Simulation summary

4H-SiC [P63mc], Au on C's site, 4H polytype, hexagonal (h) C site, charge +1, no free-carrier scattering, averaged over directions
functional: HSE06 (partly with r2SCAN force constants) + T-matrix and Boltzmann transport
remark: the same calculation in r2SCAN missed its lab check on dopants that give free carriers; the defect's scattering is probably a little low; from a small supercell, whose images affect the defect strongly
threshold defect concentration (10% decrease in lattice thermal conductivity κ_lat, 300 K): 1.1e+18 cm^-3
threshold defect concentration (50% decrease in lattice thermal conductivity κ_lat, 300 K): 1.4e+19 cm^-3

monoclinic gallium oxide, substitutional W on the Ga site, q = +3 defect on the Ga(oct) site, excl. free-carrier scattering, directional avg.
functional: HSE06 (partly with r2SCAN force constants) + T-matrix and Boltzmann transport
remark: the same calculation in r2SCAN missed its lab check on dopants that give free carriers; the defect's scattering is probably a little low; the change in the bonds probably reaches beyond the atoms calculated
threshold defect concentration (10% decrease in lattice thermal conductivity κ_lat, 300 K): 9.6e+18 cm^-3
threshold defect concentration (50% decrease in lattice thermal conductivity κ_lat, 300 K): 1.7e+20 cm^-3

gallium arsenide, substitutional Si on the Ga site, defect charge +1, carrier-phonon scattering not included
functional: HSE06 (partly with r2SCAN force constants) + T-matrix and Boltzmann transport
remark: the same calculation in r2SCAN missed its lab check on dopants that give free carriers; the defect's scattering is probably a little low
threshold defect concentration (10% decrease in lattice thermal conductivity κ_lat, 300 K): 4.2e+19 cm^-3
threshold defect concentration (50% decrease in lattice thermal conductivity κ_lat, 300 K): 8.4e+20 cm^-3

gallium nitride, Ni interstitial, orientation-averaged, defect charge +2, spin moment 2 μ_B, neglecting scattering by free electrons and holes
functional: PBEsol (partly with r2SCAN force constants) + T-matrix and Boltzmann transport
remark: the same calculation in r2SCAN missed its lab check on dopants that give free carriers; the defect's scattering is probably a little low; leaves out scattering by the defect's spin or reorientation
threshold defect concentration (10% decrease in lattice thermal conductivity κ_lat, 300 K): 5.5e+18 cm^-3
threshold defect concentration (50% decrease in lattice thermal conductivity κ_lat, 300 K): 8.3e+19 cm^-3

wurtzite AlN [P63mc], Cd on Al's site, charge -1, no free-carrier scattering, averaged over directions
functional: HSE06 (partly with r2SCAN force constants) + T-matrix and Boltzmann transport
remark: the same calculation in r2SCAN missed its lab check on dopants that give free carriers; the defect's scattering is probably a little low; from a small supercell, whose images affect the defect strongly
threshold defect concentration (10% decrease in lattice thermal conductivity κ_lat, 300 K): 2.3e+18 cm^-3
threshold defect concentration (50% decrease in lattice thermal conductivity κ_lat, 300 K): 5.3e+19 cm^-3

zinc-blende GaP [F-43m], Ge on P's site, charge -1, no free-carrier scattering
functional: HSE06 (partly with r2SCAN force constants) + T-matrix and Boltzmann transport
remark: the same calculation in r2SCAN missed its lab check on dopants that give free carriers; the defect's scattering is probably a little low
threshold defect concentration (10% decrease in lattice thermal conductivity κ_lat, 300 K): 8.6e+18 cm^-3
threshold defect concentration (50% decrease in lattice thermal conductivity κ_lat, 300 K): 1.5e+20 cm^-3

C [Fd-3m], F on C's site, charge +1, no free-carrier scattering
functional: HSE06 (partly with r2SCAN force constants) + T-matrix and Boltzmann transport
remark: the same calculation in r2SCAN missed its lab check on dopants that give free carriers; from a small supercell, whose images affect the defect strongly
threshold defect concentration (10% decrease in lattice thermal conductivity κ_lat, 300 K): 1.5e+18 cm^-3
threshold defect concentration (50% decrease in lattice thermal conductivity κ_lat, 300 K): 2.2e+19 cm^-3

magnesium oxide, substitutional Au on the Mg site, charge state +1, 2 unpaired electrons, free-carrier scattering neglected
functional: HSE06 (partly with r2SCAN force constants) + T-matrix and Boltzmann transport
remark: the same calculation in r2SCAN missed its lab check on dopants that give free carriers; the defect's scattering is probably a little low; leaves out scattering by the defect's spin or reorientation
threshold defect concentration (10% decrease in lattice thermal conductivity κ_lat, 300 K): 1.7e+19 cm^-3
threshold defect concentration (50% decrease in lattice thermal conductivity κ_lat, 300 K): 2.7e+20 cm^-3

bixbyite In2O3 [Ia-3], Al on In's site, S6-symmetric In site, charge +2, no free-carrier scattering
functional: HSE06 (partly with r2SCAN force constants) + T-matrix and Boltzmann transport
remark: the same calculation in r2SCAN missed its lab check on dopants that give free carriers; the defect's scattering is probably a little low; rough, as an atom is too loosely held to be harmonic
threshold defect concentration (10% decrease in lattice thermal conductivity κ_lat, 300 K): 7.4e+18 cm^-3
threshold defect concentration (50% decrease in lattice thermal conductivity κ_lat, 300 K): 1.6e+20 cm^-3

alpha-alumina, substitutional As on the Al site, q = -2, As displaced from the lattice site, without electron-phonon scattering, isotropic average
functional: HSE06 (partly with r2SCAN force constants) + T-matrix and Boltzmann transport
remark: the same calculation in r2SCAN missed its lab check on dopants that give free carriers; the defect's scattering is probably a little low
threshold defect concentration (10% decrease in lattice thermal conductivity κ_lat, 300 K): 1.5e+19 cm^-3
threshold defect concentration (50% decrease in lattice thermal conductivity κ_lat, 300 K): 2.3e+20 cm^-3

ZnInGaO4 [R3m], Zr on Ga's site, ordered model, charge +1, no free-carrier scattering, averaged over directions
functional: r2SCAN + T-matrix and Boltzmann transport
remark: this method missed its lab check on dopants that give free carriers; the defect's scattering is probably a little low; the real, disordered material conducts heat much less well
threshold defect concentration (10% decrease in lattice thermal conductivity κ_lat, 300 K): 2.2e+20 cm^-3

silicon, substitutional Br impurity, defect charge +1, carrier-phonon scattering not included
functional: HSE06 (partly with r2SCAN force constants) + T-matrix and Boltzmann transport
remark: the same calculation in r2SCAN missed its lab check on dopants that give free carriers; rough, as its electronic state depends on the k-points
threshold defect concentration (10% decrease in lattice thermal conductivity κ_lat, 300 K): 2e+18 cm^-3
threshold defect concentration (50% decrease in lattice thermal conductivity κ_lat, 300 K): 4.4e+19 cm^-3